DFT results

r2SCAN+rVV10 gives polar Pca2₁ orthorhombic Hf$_{0.5}$Zr$_{0.5}$O$_2$ ((011)-oriented film at -1% epitaxial strain, biaxial, one Hf$_{16}$Zr$_{16}$O$_{64}$ special quasirandom structure, uniform switching in which polar layers become spacers and vice versa) a mean travel of the anions relative to the cations of 0.585 Å and an effective charge of an anion over its travel of -1.97 e.